Simulation summary

α-Al2O3 (0001) (hydroxylated, bridging OH: 15.3 nm⁻²), F atom (in a molecule with no bond to the surface; bonded to H; accepting 2 H bonds from O, donating an H bond to O) of intact adsorbed HF, θ = 0.73 nm⁻² by r²SCAN on r²SCAN+rVV10 geometries => Bader effective charge of fluorine in the ground state -0.82 e, q_Bader(F) with the core hole (hole charge included) 0.01 e, adsorbate Bader electron gain in the core-hole state (overstates charge transfer) 0.17
bare TiSi2 (001) substrate (C54 phase), F atom (bonded to Ti of the surface) of reacted SiMe3F (split into C3H9Si (on Si and Ti) and F (on Ti)), θ = 0.64 nm⁻² by r²SCAN on r²SCAN+rVV10 geometries (remark: the thin slab distorts; the surface is metastable, as it has a lower form; other products may be lower) => Bader effective charge of fluorine in the ground state -0.69 e, q_Bader(F) with the core hole (hole charge included) -0.01 e, adsorbate Bader electron gain in the core-hole state (overstates charge transfer) 0.38